Computed values

FeCo4 [P-3m1] was studied in r²SCAN, where its length of lattice vector a equals 2.481 Å and its lattice constant c equals 20.59 Å.
Within HSE06, the point defect Se(Br) (site 1 of 2) in ordered LiBr0.5I0.5 [Cm, no. 8] (substituted fraction x = 1/12) is found to have a length of lattice vector a of 14.46 Å, a lattice constant b of 4.373 Å, a lattice constant c of 7.429 Å, a ⟨d⟩ from the doped site to its 4 NNs of 2.607 Å and an atomic volume change ΔΩ/Ω0 of 0.023 %.
Ti3CoS6 [R-3, no. 148] was studied in r²SCAN, where its length of lattice vector a equals 5.851 Å and its lattice constant c equals 16.70 Å.
The point defect Ag(Ir) (site 2 of 2) in MoIr2 [Pnma, no. 62] (substituted fraction x = 1/16) was studied in r²SCAN, where its length of lattice vector a equals 4.782 Å, its lattice constant b equals 4.401 Å, its lattice constant c equals 8.335 Å, its ⟨d⟩ from the doped site to its 12 NNs equals 2.772 Å and its atomic volume change ΔΩ/Ω0 equals 0.618 %.
Within PBEsol, the point defect Se(V) in CaV2O6 (calcium metavanadate) [C2/m, no. 12] (substituted fraction x = 1/6) is found to have a length of lattice vector a of 10.57 Å, a lattice constant b of 3.635 Å, a lattice constant c of 7.196 Å, a ⟨d⟩ from the doped site to its 5 NNs of 1.883 Å and an atomic volume change ΔΩ/Ω0 of 0.501 %.
Within r²SCAN, the point defect Cd(Li) (site 1 of 3) in Li5ReO6 [C2/m, no. 12] (substituted fraction x = 1/20) is found to have a length of lattice vector a of 5.093 Å, a lattice constant b of 8.770 Å, a lattice constant c of 5.052 Å, a ⟨d⟩ from the doped site to its 6 NNs of 2.235 Å and an atomic volume change ΔΩ/Ω0 of 4.121 %.
beta-Si3N4 [P63/m] was studied in r²SCAN, where its length of lattice vector a equals 7.605 Å and its lattice constant c equals 2.906 Å. Experiment gives it a = 7.59, c = 2.92 Å (β, powder, X-ray and electron diffraction).
Sn substituting for Ga (site 2 of 4) in Ga4B2As3Sb3 [P3m1] (25% Sn) was studied in r²SCAN, where its length of lattice vector a equals 3.927 Å, its lattice constant c equals 21.35 Å, its ⟨d⟩ from the doped site to its 4 NNs equals 2.941 Å and its atomic volume change ΔΩ/Ω0 equals 4.553 %.
MoPt2-type WPt2 was studied in PBEsol, where its length of lattice vector a equals 2.760 Å, its lattice constant b equals 3.938 Å and its lattice constant c equals 8.264 Å.
CrBO4 [I-4] was studied in HSE06, where its length of lattice vector a equals 4.565 Å, its lattice constant c equals 7.260 Å, its density equals 2.783 g/cm3, its mean nearest-neighbour (NN) spacing equals 1.501 Å and its separation of the closest pair of atoms equals 1.464 Å.
The point defect Au(Ru) in RuN2 (ruthenium dinitride) [Pnnm, no. 58] (substituted fraction x = 1/8) was studied in r²SCAN, where its length of lattice vector a equals 4.075 Å, its lattice constant b equals 4.906 Å, its lattice constant c equals 2.769 Å, its ⟨d⟩ from the doped site to its 6 NNs equals 2.232 Å and its atomic volume change ΔΩ/Ω0 equals 2.776 %.
A vanadium-for-Ni substitution in BaNiO3 (barium nickelate) [P6_3mc, no. 186] (substituted fraction x = 1/6) was studied in PBEsol, where its length of lattice vector a equals 5.607 Å, its lattice constant c equals 4.782 Å, its ⟨d⟩ from the doped site to its 6 NNs equals 1.885 Å and its atomic volume change ΔΩ/Ω0 equals 0.502 %.
Within PBEsol, Tl substituting for Ga (4-fold site) in Sr2Ni4Ga3Sn [C222] (1 in 9) is found to have a length of lattice vector a of 6.086 Å, a lattice constant b of 6.129 Å, a lattice constant c of 9.778 Å, a ⟨d⟩ from the doped site to its 4 NNs of 2.680 Å and an atomic volume change ΔΩ/Ω0 of 1.681 %.
AuAg2Sn [I-4m2, no. 119] was studied in r²SCAN, where its length of lattice vector a equals 4.376 Å and its lattice constant c equals 7.902 Å.
The point defect Ag(Au) (8-fold site) in MgAu6 [P4/mmm, no. 123] (substituted fraction x = 1/24) was studied in r²SCAN, where its length of lattice vector a equals 4.006 Å, its lattice constant c equals 8.184 Å, its ⟨d⟩ from the doped site to its 8 NNs equals 2.822 Å and its atomic volume change ΔΩ/Ω0 equals 0.011 %.
The point defect Cd(Al) in Ga5AlP2Sb4 [P3m1, no. 156] (substituted fraction x = 1/4) was studied in r²SCAN, where its length of lattice vector a equals 4.185 Å, its lattice constant c equals 20.66 Å, its ⟨d⟩ from the doped site to its 4 NNs equals 2.730 Å and its atomic volume change ΔΩ/Ω0 equals 0.419 %.